Calculated properties

PBEsol on HSE06 geometries gives the S<sub>C</sub>–C<sub>i</sub> complex in C (carbon) (Fd-3m) (charge +1, spin 1/2, about C1 symmetry, nucleus: C with 4 C at 1.50 to 1.56 Å, 2.19 Å from the atom with the most spin) an isotropic ¹³C hyperfine coupling constant of 43.1 MHz, a dipolar ¹³C hyperfine coupling constant T (A∥ = a<sub>iso</sub> + 2T) of 3.69 MHz and a spin-up minus spin-down electron count in the atom's Voronoi cell of 0.034 electrons.

HSE06 hybrid DFT gives the C<sub>P</sub>–Va<sub>P</sub> complex in InP (indium phosphide) (charge +1, spin 1/2, about Cs symmetry, nucleus: C with 4 In at 2.17 to 2.26 Å, part of the defect, 6.62 Å from the atom with the most spin) (remark: this charge is never the stable one) an isotropic ¹³C hyperfine coupling constant of 0.37 MHz, a dipolar ¹³C hyperfine coupling constant T (A∥ = a<sub>iso</sub> + 2T) of 0.67 MHz, a spin-up minus spin-down electron count in the atom's Voronoi cell of 0.006 electrons and a p contribution to the site's PAW-sphere spin magnetisation of 0.003 electrons.

PBEsol on HSE06 geometries predicts that the Mg<sub>Si</sub>–Sc<sub>Si</sub> complex in 4H-silicon carbide (4H polytype, charge 0, spin 3/2, on the hexagonal site of Si and the quasi-cubic site of Si, about Cs symmetry, nucleus: C with 3 Si at 1.88 to 1.89 Å and 1 Mg at 2.12 Å, 3.55 Å from the atom with the most spin) (remark: the ground state is unsure) has an isotropic ¹³C hyperfine coupling constant of 8.93 MHz, a dipolar ¹³C hyperfine coupling constant T (A∥ = a<sub>iso</sub> + 2T) of 10.3 MHz and a spin-up minus spin-down electron count in the atom's Voronoi cell of 0.360 electrons.

DD-PBE0 on HSE06 geometries predicts that the C<sub>As</sub>–Ga<sub>As</sub> complex in GaAs (gallium arsenide) (charge 0, spin 1/2, about Cs symmetry, nucleus: C with 4 Ga at 1.98 to 2.07 Å, part of the defect, 4.34 Å from the atom with the most spin) (remark: probably depends on the cell's size) has an isotropic ¹³C hyperfine coupling constant of -0.62 MHz, a dipolar ¹³C hyperfine coupling constant T (A∥ = a<sub>iso</sub> + 2T) of 0.19 MHz and a spin-up minus spin-down electron count in the atom's Voronoi cell of 0.000 electrons.

PBEsol on HSE06 geometries gives the Be<sub>Al</sub>–C<sub>N</sub> complex in AlN (aluminum nitride) (charge +1, spin 1/2, about Cs symmetry, nucleus: C with 1 N at 1.53 Å, 1 Be at 1.85 Å and 3 Al at 1.94 to 2.23 Å, part of the defect and with the most spin) (remark: this charge is never the stable one) an isotropic ¹³C hyperfine coupling constant of 31.6 MHz, a dipolar ¹³C hyperfine coupling constant T (A∥ = a<sub>iso</sub> + 2T) of 46.5 MHz and a spin-up minus spin-down electron count in the atom's Voronoi cell of 0.503 electrons.

r2SCAN on HSE06 geometries gives the C<sub>O</sub>–Nb<sub>Zr</sub> complex in monoclinic zirconia (charge -2, spin 1/2, on the O site with 4 Zr at a mean 2.21 Å, about C1 symmetry, nucleus: C with 1 Nb at 2.02 Å and 3 Zr at 2.15 to 2.21 Å, part of the defect, 2.02 Å from the atom with the most spin) (remark: in a test radical the isotropic part was over 25% off the all-electron value) an isotropic ¹³C hyperfine coupling constant of -13.1 MHz and a dipolar ¹³C hyperfine coupling constant T (A∥ = a<sub>iso</sub> + 2T) of 2.92 MHz.